compound & symmetry & case & functional & remark & result & observed \\
\hline
cerium fluorosulfide & P4/nmm & - & HSE12s & doubtful: the run may have ended in a false, metastable or unconverged electronic or spin state & calculated bandgap energy 0.00 eV & optical gap 2.3 eV (tetragonal, PbFCl type, diffuse reflectance) \\
BaSrV4Mo2O16 & C2/m & - & r²SCAN & - & volume per atom 15.5 A^3/atom & - \\
(010) dilithium sulfide surface & Pnma & film thickness 5.6 Å & rVV10 & - & calculated smallest direct gap 2.881 eV & - \\
Hf$_2$RuAl$_3$ & R$\bar{3}$m & neutral vacancy on the aluminum sublattice (VAl), 24 atoms per supercell, pure elements as reference & HSE06 & doubtful: it includes the strain energy of another functional's geometry & E$_f$ 3.05 eV & - \\
Hf$_3$PtS$_8$ & - & sheet & r2SCAN+D3(BJ) & - & CBM depth below vacuum 5.06 eV & - \\
(100) LiSrBi surface & P4/nmm & film thickness 4.8 Å & MVS & - & ionization potential 3.15 eV & - \\
Mo$_6$CoRh & Pm$\bar{3}$ & - & GGA-PBEsol & - & volume per atom 14.6 A^3/atom & - \\
(100) CaRu$_2$As$_2$ surface & I4/mmm & film thickness 4.2 Å & r²SCAN & - & average distance from each atom to its closest neighbor 2.514 Å; slab thickness between the outermost nuclei 2.675 Å; shortest interatomic distance 2.422 Å & - \\
Mg$_6$RhIn$_2$ & P31m & substitutional cadmium impurity at the indium site (CdIn), on 1 of 12 sublattice sites & rev-vdW-DF2 & doubtful: it includes the strain energy of another functional's geometry & energy of substitution 0.10 eV & - \\
L12 USn$_3$ & - & - & HSE06 & not the ground state; doubtful: it includes the strain energy of another functional's geometry & formation energy -0.35 eV atom⁻¹ & formation enthalpy -96.6 kJ/mol (298 K) \\
HfZr3Sb2P2 & P3m1 & - & AM05 & - & calculated bandgap energy 0.00 eV & - \\
Zr6CoIn2 & P-62m & - & BEEF-vdW & - & volume per atom 21.7 A^3/atom & - \\
MgAuBiTe$_3$ & P2$_1$/m & - & r²SCAN & - & volume per atom 30.2 A^3/atom & - \\
Pb$_7$S$_5$Se$_2$ & I4/mmm & neutral vacancy on the sulfur sublattice (VS) (site 1 of 3), 28 atoms per supercell, pure elements as reference & r²SCAN & doubtful: it includes the strain energy of another functional's geometry & E$_f$ 2.22 eV & - \\
BaMg$_2$Ti$_2$O$_7$ & Cmm2 & - & rigid-ion Morse (force field) & - & isotropic shear modulus μ (Hill approximation) 63.87 GPa; Hill Young's modulus E$_H$ 163.9 GPa; highest zone-center phonon frequency of the computed cell 820.8 cm-1; VRH Poisson's ratio 0.283; longitudinal acoustic velocity (polycrystalline average) 6.806 km/s; transverse acoustic velocity v$_T$ in polycrystalline form 3.743 km/s & - \\
(100) ordered Mg$_{0.4}$Zn$_{0.6}$S surface & I$\bar{4}$m2 & film thickness 3.9 Å & HISS & - & calculated smallest direct gap 4.610 eV & - \\